Calculated properties

[r2SCAN+rVV10] amorphous Bi55Te45 oxide (remark: a learned potential made the glass): mean Born charge of Bi = 4.27 e, mean Born charge of O = -2.37 e, mean Born charge of Te = 3.88 e